First-principles data

PdNi₂Ge₄ (#166) by r²SCAN -> DOS within ~0.4 eV of E_F 0.330 states/eV per atom
Hf₃Mo₂Pd (#65) by r²SCAN+SOC -> calculated band-gap energy 0.00 eV
(100)-oriented HfNiSi₃ surface (#65), film 7.7 angstroms in thickness by MACE-MPA-0 (machine-learned potential) -> specific surface energy 1.50 J/m^2
Cr3Si-type Mo₃Pt, Ir incorporated on the Pt sublattice (IrPt), doped with 25% iridium by r²SCAN -> a 4.981 angstrom, average distance from the impurity site to the 12 nearest atoms 2.777 angstrom, relative change in volume per atom -0.183 %